Simulation summary

r²SCAN+rVV10 gives KAgZrTeSeS [P21/m] a Bader partial charge averaged over K sites of 0.82 e, a Bader partial charge averaged over Ag sites of 0.13 e, a Bader partial charge averaged over Zr sites of 2.02 e, a Bader partial charge averaged over Te sites of -0.83 e, a Bader partial charge averaged over Se sites of -0.91 e and a Bader partial charge averaged over S sites of -1.22 e.
r²SCAN+rVV10 gives C11H12O3 [C2, No. 5] a Bader partial charge averaged over C sites of 0.26 e, a Bader partial charge averaged over H sites of 0.06 e and a Bader partial charge averaged over O sites of -1.18 e.
r²SCAN+rVV10 predicts that K2MnZr2S6 [C2/m, No. 12] has a Bader partial charge averaged over K sites of 0.82 e, a Bader partial charge averaged over Mn sites of 1.29 e, a Bader partial charge averaged over Zr sites of 2.22 e and a Bader partial charge averaged over S sites of -1.23 e.
r2SCAN gives Ta4BC [P2/m] a Bader partial charge averaged over Ta sites of 0.93 e, a Bader partial charge averaged over B sites of -1.76 e and a Bader partial charge averaged over C sites of -1.98 e.
r2SCAN predicts that ZrIr4Zn2Ge [P4/mmm, No. 123] has a Bader partial charge averaged over Zr sites of 1.84 e, a Bader partial charge averaged over Ir sites of -0.89 e, a Bader partial charge averaged over Zn sites of 0.53 e and a Bader partial charge averaged over Ge sites of 0.66 e.
r2SCAN gives SrPtP [Pmc21, No. 26] a Bader partial charge averaged over Sr sites of 1.43 e, a Bader partial charge averaged over Pt sites of -0.78 e and a Bader partial charge averaged over P sites of -0.65 e.
r²SCAN+U predicts that CuGaAlO4 [P4122] has a Bader partial charge averaged over Cu sites of 1.24 e, a Bader partial charge averaged over Ga sites of 1.94 e, a Bader partial charge averaged over Al sites of 2.59 e and a Bader partial charge averaged over O sites of -1.44 e.
r2SCAN predicts that Nb5GaGe2 [I4/mcm, No. 140] has a Bader partial charge averaged over Nb sites of 0.69 e, a Bader partial charge averaged over Ga sites of -0.92 e and a Bader partial charge averaged over Ge sites of -1.25 e.
r2SCAN gives TiTaW4 [Cmmm, No. 65] a Bader partial charge averaged over Ti sites of 1.28 e, a Bader partial charge averaged over Ta sites of 0.55 e and a Bader partial charge averaged over W sites of -0.46 e.
r2SCAN gives La2Cu4GaSi3 [P-4m2, No. 115] a Bader partial charge averaged over La sites of 1.52 e, a Bader partial charge averaged over Cu sites of -0.42 e, a Bader partial charge averaged over Ga sites of -0.04 e and a Bader partial charge averaged over Si sites of -0.45 e.
r2SCAN gives Zr2CAs [P63/mmc, No. 194] a Bader partial charge averaged over Zr sites of 1.81 e, a Bader partial charge averaged over C sites of -2.16 e and a Bader partial charge averaged over As sites of -1.46 e.
r2SCAN gives SrMgPdSn2 [I-4m2] a Bader partial charge averaged over Sr sites of 1.39 e, a Bader partial charge averaged over Mg sites of 1.52 e, a Bader partial charge averaged over Pd sites of -0.91 e and a Bader partial charge averaged over Sn sites of -1.00 e.
r²SCAN+U gives Dy2V2O7 [Fd-3m, No. 227] a Bader partial charge averaged over Dy sites of 2.22 e, a Bader partial charge averaged over V sites of 2.26 e and a Bader partial charge averaged over O sites of -1.28 e.
r2SCAN predicts that SmGa2 [P6/mmm] has a Bader partial charge averaged over Sm sites of 1.49 e and a Bader partial charge averaged over Ga sites of -0.75 e.
r²SCAN+rVV10 predicts that C17H14N4S [P21, No. 4] has a Bader partial charge averaged over C sites of 0.15 e, a Bader partial charge averaged over H sites of 0.13 e, a Bader partial charge averaged over N sites of -1.07 e and a Bader partial charge averaged over S sites of -0.03 e.
r2SCAN gives Ti2Cu2Zn [Cmmm] a Bader partial charge averaged over Ti sites of 1.05 e, a Bader partial charge averaged over Cu sites of -0.68 e and a Bader partial charge averaged over Zn sites of -0.76 e.
r²SCAN+rVV10 predicts that RbSrHgCl5 [C2/c] has a Bader partial charge averaged over Rb sites of 0.88 e, a Bader partial charge averaged over Sr sites of 1.63 e, a Bader partial charge averaged over Hg sites of 0.90 e and a Bader partial charge averaged over Cl sites of -0.68 e.
r2SCAN predicts that YSc5Zn4 [P4/mmm, No. 123] has a Bader partial charge averaged over Y sites of 0.49 e, a Bader partial charge averaged over Sc sites of 1.14 e and a Bader partial charge averaged over Zn sites of -1.54 e.
r²SCAN+U gives SrCrSn2F8 [Pmmm] a Bader partial charge averaged over Sr sites of 1.73 e, a Bader partial charge averaged over Cr sites of 1.62 e, a Bader partial charge averaged over Sn sites of 1.66 e and a Bader partial charge averaged over F sites of -0.83 e.
r²SCAN+rVV10 gives C12H8Eu2N4O14 [C2/c, No. 15] a Bader partial charge averaged over Eu sites of 2.24 e, a Bader partial charge averaged over C sites of 1.22 e, a Bader partial charge averaged over O sites of -1.27 e, a Bader partial charge averaged over N sites of -1.32 e and a Bader partial charge averaged over H sites of 0.49 e.
r2SCAN predicts that Rb3Nd2TbO6 [C2/m] has a Bader partial charge averaged over Rb sites of 0.80 e, a Bader partial charge averaged over Nd sites of 2.11 e, a Bader partial charge averaged over Tb sites of 2.12 e and a Bader partial charge averaged over O sites of -1.46 e.
r2SCAN gives Co13Ni3 [Amm2, No. 38] a Bader partial charge averaged over Co sites of 0.04 e and a Bader partial charge averaged over Ni sites of -0.16 e.
r²SCAN+rVV10 predicts that BaIr [P63/mmc] has a Bader partial charge averaged over Ba sites of 0.95 e and a Bader partial charge averaged over Ir sites of -0.91 e.
r2SCAN gives Ni7Cu4Zn [P-1, No. 2] a Bader partial charge averaged over Ni sites of -0.05 e, a Bader partial charge averaged over Cu sites of 0.02 e and a Bader partial charge averaged over Zn sites of 0.29 e.
r²SCAN+rVV10 predicts that CsZnCl3 [C2/m, No. 12] has a Bader partial charge averaged over Cs sites of 0.88 e, a Bader partial charge averaged over Zn sites of 1.15 e and a Bader partial charge averaged over Cl sites of -0.68 e.
r²SCAN+U+rVV10 gives Cs3WCl8 [Cmc21] a Bader partial charge averaged over Cs sites of 0.87 e, a Bader partial charge averaged over W sites of 2.38 e and a Bader partial charge averaged over Cl sites of -0.62 e.
r²SCAN+rVV10 gives Zr6BI12 [R-3, No. 148] a Bader partial charge averaged over Zr sites of 1.60 e, a Bader partial charge averaged over B sites of -2.42 e and a Bader partial charge averaged over I sites of -0.60 e.
r²SCAN+rVV10 predicts that As3Se4 [C2/m] has a Bader partial charge averaged over As sites of 0.50 e and a Bader partial charge averaged over Se sites of -0.38 e.
r²SCAN+rVV10 predicts that AgV4S8 [Pm] has a Bader partial charge averaged over Ag sites of 0.47 e, a Bader partial charge averaged over V sites of 1.49 e and a Bader partial charge averaged over S sites of -0.81 e.
r2SCAN gives Fe5Pt6Zn [C2/m] a Bader partial charge averaged over Fe sites of 0.80 e, a Bader partial charge averaged over Pt sites of -0.77 e and a Bader partial charge averaged over Zn sites of 0.61 e.
r²SCAN+U predicts that MgZnMn2O6 [R3] has a Bader partial charge averaged over Mg sites of 1.76 e, a Bader partial charge averaged over Zn sites of 1.38 e, a Bader partial charge averaged over Mn sites of 2.01 e and a Bader partial charge averaged over O sites of -1.20 e.
r2SCAN predicts that LiScPdAl [F-43m, No. 216] has a Bader partial charge averaged over Li sites of 0.82 e, a Bader partial charge averaged over Sc sites of 1.52 e, a Bader partial charge averaged over Pd sites of -2.62 e and a Bader partial charge averaged over Al sites of 0.28 e.